wurtzite gallium mononitride (space group P63mc), fluorine atom occupying a nitrogen lattice site neighboring an arsenic atom occupying a nitrogen lattice site, charge +1, spin 1/2, about C1 symmetry, nucleus: Ga with 4 N at 1.94 to 1.96 Å, 3.15 Å from the atom with the most spin by r2SCAN on HSE06 geometries (remark: this charge is never the stable one; the isotropic part lacks core polarization; in a test radical the isotropic part was over 25% off the all-electron value) → isotropic hyperfine parameter a(⁶⁹Ga) 49.8 MHz, axial hyperfine coupling constant b of ⁶⁹Ga (with A∥ = a + 2b) 3.29 MHz